Simulation summary

| crystal | symmetry | system | theory | ΔE<sub>sub</sub> [eV] |
|---|---|---|---|---|
| simple cubic Ge | - | substitutional Si dopant, sublattice concentration 1/32 | SevenNet-l3i5 (machine-learned potential) | 0.4 |
| TiSi<sub>2</sub> | C2/c, no. 15 | Ge substituting for Si (12-fold site), sublattice concentration 1/20 | PBEsol | 0.3 |